Compound; Symmetry; Method; Result
Au6MnPd5; No. 71; r2SCAN; "V_zz at the Mn nucleus 1.10 ×10²¹ V/m²; electric field gradient asymmetry η at the manganese nucleus 0.44; Mn quadrupolar coupling magnitude 8.76 MHz; highest ν_NQR(Mn) 2.54 MHz"
sulfur trioxide (SO3); No. 40; r2SCAN+rVV10 shifted to the HSE06 gap; "direct-transition absorption onset at α = 1 × 10⁴ cm⁻¹ 6.81 eV; computed absorption onset relative to the band gap 0.18 eV; direct-transition absorption onset at α = 10 × 10⁴ cm⁻¹ 8.31 eV; α_dir(589 nm) 0.00 per μm; limiting efficiency of a 0.5-micrometre-thick solar cell based on the direct absorption spectrum 0.0 %"